Calculated properties

Zr<sub>4</sub>NS, (110) slab, about 8 Å thick ({100} on the underlying tetragonal axes), with Te for the outermost S by DFT (PBEsol) => WF 3.38 eV
tetragonal Zn<sub>4</sub>PtLa<sub>5</sub> (space group P4/mmm, No. 123), (110) surface plane, 5.2 Å film by DFT (PBEsol) => WF 2.75 eV
hexagonal Pd<sub>3</sub>Ta (space group P6<sub>3</sub>/mmc, No. 194), (10-10) surface plane, 14.2 Å film by DFT (PBEsol) => WF 4.88 eV
Nb2Co, (101) film, about 10 Å thick by BLYP => WF 3.32 eV
Au2Cu8Si (space group C2/m), (100) surface, 6.3 Å film by HSE06 hybrid DFT => WF 4.43 eV
orthorhombic CuSbS (space group Pnma, No. 62), (010) surface plane, 7.9 Å film by HISS => WF 4.99 eV
orthorhombic AgAu<sub>2</sub> (space group Cmcm, No. 63), (100) surface plane, 4.1 Å film by HSE06 hybrid DFT => WF 4.75 eV
rhombohedral Cu<sub>5</sub>Ni<sub>2</sub>Co (space group R3m, No. 160), (11-20) surface plane, 6.2 Å film by r2SCAN meta-GGA => WF 4.43 eV